We ran r2SCAN+rVV10 on WCl5 adsorbed on amorphous HfO2 surface with an OH density of 6.7 nm⁻² (slab cell with a surface area of 1.19 nm²) (remark: not checked against measurements; includes a rearrangement of the surface; one patch of a glass that a learned potential made) and found that its energy change on adsorption of the intact molecule (negative if bound) is -3.05 eV.
When gaseous IrCp(CO)(OH2)⁻ (doublet, in loosely held pieces, anion of: aqua(carbonyl)(cyclopentadienyl)iridium) is calculated with ωB97X-D3(BJ), the minimum interatomic separation between Ir and C is 1.801 Å.
We ran HSE06 hybrid DFT on polar o-ZrO2 co-doped on the cation sublattice with Sr (3.12%) and W (3.12%) (zero stress, one Zr30SrWO64 special quasirandom structure (SQS)) and found that its mean strain-clamped static permittivity, electronic plus ionic is 27.0, its κ along the long axis a (static, fixed strain) is 21.8, its constant-strain static dielectric constant, b-axis component is 29.1 and its static relative permittivity εr along the polar c-axis at constant strain is 29.9.
When a C atom (in C4H10Al; bonded to 2 H, C and Al, and to Mo of the surface) of reacted AlEt3 (split into C4H10Al (on Mo) and C2H5 (on Mo)) on clean Mo(110) surface (adsorbed at a surface density of 0.89 × 10¹⁴ per cm²) is calculated with r2SCAN+rVV10 (remark: other products may be lower), the shortest C–H bond length is 1.10 Å, the max. C-H bond distance is 1.11 Å, the r(C-C) is 1.53 Å, the d_C-Al is 2.09 Å, the C(adsorbate)-Mo(surface) bond distance is 2.49 Å and the vertical distance above the highest heavy atom of the adsorbate-free surface is 2.6 Å.
When the reaction [C4H11O2Si]* + Ru(tmm)(CO)3 → [C4H11O2Si]Ru(tmm)(CO)2* + CO (Ru(tmm)(CO)3 = tricarbonyl(trimethylenemethane)ruthenium) at a full inhibitor layer of butyltrihydroxysilane (bound by Si(nBu)(OH)3 + H* → SiC4H11O2* + H2O; 2.8 per nm²) on amorphous SiO2 surface with an OH density of 4.1 nm⁻² (1.45 nm² slab cell, gas phase at 10 Pa) is calculated with transition-state theory on HSE06-D3(BJ)//r2SCAN+rVV10 (remark: not checked against measurements; an unconfirmed saddle; one patch of a glass that a learned potential made; the slab has a lower form; with estimated vibrations), the Arrhenius activation energy of the reaction from the adsorbed state at 250 °C is 1.68 eV, the log k (base 10, k in s⁻¹) for the surface reaction from the adsorbed state at 250 °C is -4.2, the log10 of the back-reaction rate constant in s⁻¹ at 250 °C is 8.9 and the log10 of the reaction probability at 250 °C is -16.4.
When a C vacancy near the interface of SiO2 on 4H-SiC(11-20) (0.8 Å into the 4H-SiC from interface 2, at a site bonded to 1 O + 3 Si, Fermi level at the VBM of 4H-SiC, against graphite) is calculated with HISS (remark: one site in one model; not checked against measurements), the E_form(q = -1) is 4.49 eV and the E_form(q = -2) is 8.69 eV.
When an O atom (of a hydroxyl; neighbours Zn at 2.06 Å (which has 4 O), Zn at 2.07 Å (4 O), In at 2.24 Å (6 O); H at 0.969 Å; 0.97 Å from the defect) at interstitial H (charge -1; as a hydroxyl; nearest metals Zn at 2.6 Å, Zn at 2.7 Å, In at 2.7 Å, In at 2.9 Å and Zn at 3.4 Å) in amorphous InGaZnO4 is calculated with LAK on r2SCAN geometries (remark: such values missed their lab check; a learned potential made the glass; it may ionize in a larger cell; metals trap two of the electrons, and in HSE06 such forms are almost never as stable as charge +1), the C_Q(¹⁷O) is -6.32 MHz and the η (EFG) is 0.25.
We ran r2SCAN meta-GGA on V_O near the interface of orthorhombic Hf0.5Zr0.5O2 with its (100) face on amorphous SiO2 (d = 5.7 Å from interface 2 into the orthorhombic Hf0.5Zr0.5O2 layer, nearest neighbours 2 Hf, 1 Zr) (remark: one site in one model; a metastable level in HSE06; a nearby site is lower; a lower state of another sort isn't counted; the same calculation in HSE06 missed its lab check) and found that its thermodynamic transition level (+1/0) with respect to the valence band maximum of orthorhombic Hf0.5Zr0.5O2 is 3.25 eV.
We ran r2SCAN+rVV10 on the reaction [C4H10O3P]H* + Hf(MeCp)2Me(OMe) → [C4H10O3P]Hf(MeCp)2(OMe)* + CH4 (Hf(MeCp)2Me(OMe) = methoxo(methyl)bis(methylcyclopentadienyl)hafnium) at a full inhibitor layer of butylphosphonic acid (bound by BuPO3H2 → PC4H10O3* + ½ H2; 5.4 per nm²), less one molecule per cell, on clean W(110) surface (slab cell with a surface area of 1.48 nm²) (remark: the reference layer relaxed to a lower form) and found that its QTAIM charge of the reacting O atom at the transition state is -1.48 e, its QTAIM charge of the reacting H atom at the transition state is 0.48 e, its QTAIM charge of the reacting Hf atom at the transition state is 2.20 e and its QTAIM charge of the reacting C atom at the transition state is -0.52 e.
We ran r2SCAN+rVV10//rev-vdW-DF2 on the surface reaction cyclo[C(CH)CHCHCHCH](ads) → cyclo[C(C)CHCHCHCH](ads) + H(ads) on Ru(0001) (remark: not checked against measurements) and found that its ΔE of reaction with adsorbates at infinite separation is -0.32 eV.
We ran PBE0-D3(BJ)/SMD//B3LYP-D4 with no outer waters on the aqueous conversion of [Sn(H2O)5]²⁺ (roughly square pyramidal, singlet) to [Sn(H2O)6]²⁺ (pentagonal pyramidal, singlet) (balanced by liquid water) (remark: not checked against measurements) and found that its standard Gibbs free energy change at 25 °C is 8.4 kJ/mol.
We ran HSE06 ΔSCF on r2SCAN geometries on an In atom (neighbours O at 2.03, 2.11, 2.15, 2.27, 2.44 and 2.52 Å; nearest metal Zn at 3.27 Å; 2.04 Å from the defect) at an O vacancy (charge +2; the missing O was bonded to 3 In and 2 Zn; nearest metals In at 2.0 Å, In at 2.4 Å, Zn at 2.5 Å, Zn at 2.7 Å and In at 2.7 Å) in amorphous indium-zinc oxide (1:1 In:Zn) (remark: not checked against measurements; a learned potential made the glass; without the cell's charged background, about 0.2 eV higher per unit of positive charge) and found that its ΔBE(In 3d) relative to the In mean in the defect-free film is 0.29 eV.
When WCl5* dissociation to WCl4* + Cl* over Si-precovered, Si-terminated tetragonal WSi2(112) (14.5 adatoms/nm²) (lateral cell area: 1.24 nm²) is calculated with harmonic transition-state theory on r2SCAN+rVV10//rev-vdW-DF2 (remark: the same calculation in rev-vdW-DF2 missed its lab check on clean surfaces' barriers; the search may have missed a lower arrangement of the layer), the lg(k_fwd/s⁻¹) at 200 °C is 10.2, the lg(k_fwd/s⁻¹) at 300 °C is 10.6, the lg(k_fwd/s⁻¹) at 400 °C is 11.0 and the log10 of the reactive sticking coefficient at 300 °C is 0.0.
When polar Pca2₁ Hf0.5Zr0.5O2 containing Sm on 12.5% of cation sites together with compensating O-site vacancies on 3.12% of O sites (zero external stress, one Hf14Zr14Sm4O62 SQS supercell, one domain, index 1 for the long axis and 3 for the polar axis, pointing along P relative to fluorite) is calculated with r2SCAN meta-GGA (remark: not checked against measurements; the polar phase is strongly distorted), the elastic constant C44 is 68 GPa, the elastic constant C55 is 61 GPa and the elastic constant C66 is 78 GPa.
We ran B2GP-PLYP-D3(BJ)//ωB97X-D3(BJ) on gaseous ClO2F (name: fluorodioxochlorine) (remark: not checked against measurements) and found that its vertical ionization energy is 13.01 eV, its adiabatic IP (cation fragments into a weakly bound complex) is 12.31 eV, its vertical electron affinity is 0.16 eV, its adiabatic electron affinity (AEA) with a strongly stretched anion geometry is 2.41 eV and its VDE (pronounced bond lengthening in the anion) is 4.22 eV.
We ran harmonic transition-state theory on RPBE//rev-vdW-DF2 on SiH4* → SiH3* + H* on Rh(111) precovered with 7.0 Cl/nm² (lateral cell area: 1.01 nm²) and found that its log10 of the reactive sticking probability at 300 °C, assuming no blocking by the layer is -1.4.
We ran DD-r2SCAN on C on N's site next to O on N's site in wurtzite AlN (P63mc) (in its lowest form at each charge) (remark: the pair may not be bound; not checked against measurements) and found that its lowest principal value of the elastic dipole tensor for q = +2, EF = E_VBM (positive = expansive) is -2.6 eV, its median eigenvalue of Pij for q = +2 and EF = Ev (positive = lattice expansion) is 3.4 eV and its maximum principal elastic dipole, charge +2, EF − E_VBM = 0 (positive for expansion) is 14.7 eV.
We ran rev-vdW-DF2//r2SCAN+rVV10 on the etch reaction ZnO(s) + 2 HCl(g) + CH3CN(g) → ZnCl2(CH3CN)(g) + H2O(g) of ZnO (bulk) (P63mc) (remark: only r2SCAN+rVV10 has a lab check's verdict) and found that its overall reaction energy per atom removed is -0.66 eV.
We ran a collision-limit estimate on ωB97M-V//PBE0-D3(BJ) with Lindemann falloff on the gas-phase reaction Al(CH3CH(CH2)CH3)2(MeCp) → Al(CH3CH(CH2)CH3)2 + MeCp (remark: not checked against measurements) and found that its log10(k_max / s⁻¹) at 300 °C in 100 Pa N2, with k_max an upper bound on the rate constant is -11.2.
We ran harmonic transition-state theory on optB88-vdW//rev-vdW-DF2 on surface decomposition of SiI2OH* to SiIOH* + I* on the Si termination of Mo3Si(110) (remark: the same calculation in rev-vdW-DF2 missed its lab check on barriers) and found that its lg(k_fwd/s⁻¹) at 200 °C is 10.6, its lg(k_fwd/s⁻¹) at 300 °C is 10.9, its lg(k_fwd/s⁻¹) at 400 °C is 11.1 and its base-10 logarithm of the per-site reverse rate constant in s⁻¹ at 300 °C and unit coverages is 11.9.
We ran ωB97M-V//r2SCAN+rVV10 on the reaction Si-H* + PH2(tBu) → Si-PH2* + isobutane (PH2(tBu) = (tert-butyl)phosphine) on (110)-oriented silicon terminated with one hydrogen per topmost surface atom (slab cell with a surface area of 1.25 nm²) (remark: not checked against measurements) and found that its net reaction energy with reactants and products at infinite separation is -0.62 eV.
When the reaction [C6H6N]* + HfCl4 → Cl* + [C6H6N]HfCl3 at a full inhibitor layer of aniline (bound by aniline → C6H6N* + ½ H2; 4.5 per nm²) on clean (100)-oriented TiN surface (slab cell with a surface area of 1.78 nm²) is calculated with rev-vdW-DF2//r2SCAN+rVV10 (remark: not checked against measurements; in the adsorbed product the ligand only bridges to the surface; other bonds change too), the reaction energy from the separated reactants to the adsorbed products is 0.68 eV.
We ran ωB97M(2)//PBE0-D3(BJ) on the gas-phase reaction W(CO)5(NMe3) → W(CO)4(NMe3) + CO (remark: this method missed its lab check) and found that its bond dissociation enthalpy at 298 K is 172.1 kJ/mol.
We ran r2SCAN on HSE06 geometries on a substitutional C impurity at the B site in h-BN (at the measured lattice, charge 0, spin 1/2, about C3v symmetry, nucleus: B with 3 N at 1.44 to 1.45 Å, 2.49 Å from the atom with the most spin, mean of 6 alike) (remark: in a test radical the isotropic part was over 25% off the all-electron value) and found that its ¹¹B Fermi contact term A_iso is 3.63 MHz and its b(¹¹B) (A∥ = a + 2b) is 1.82 MHz.